Computed values

Calculations on the reaction Ta-O + NH3 → Ta-NH2 + H-O of one molecule with one Ta-O bond in amorphous Ta2O5 (at one 2.04 Å bond picked for a low transition state, with the attacked Ta bonded to 6 O, and the leaving O to 2 Ta at an angle of 110° to the bond, at the transition state) with r²SCAN+rVV10 (remark: a learned potential made the glass; other bonds change too; the attacked bond doesn't fully break) yield an atoms-in-molecules (AIM) charge on the Ta undergoing attack of 2.97 e, a Bader effective charge of the departing O atom of -1.26 e, a Bader charge on the N atom of the molecule of -1.32 e and a transferred-H Bader charge of 0.66 e.